First-principles data

freestanding HfO$_{2}$ membrane with (001) faces and 6 cation layers, derived from the monoclinic P21/c polymorph, 2×1 cell, bare, 2 In on Hf sites and 1 O vacancy per 53 Å² cell, dopants in the middle layers | r²SCAN+rVV10 (remark: not checked against measurements) | mean effective co-ordination number of indium 5.6 | mean indium bond length ⟨d⟩ 2.150 Å | average Bader charge on the indium atoms 1.94 e | minimum In–In separation 3.87 Å | minimum distance r$_{min}$ from In to the O vacancy site 2.12 Å | mean Δ(bond vector) far from dopants 0.04 Å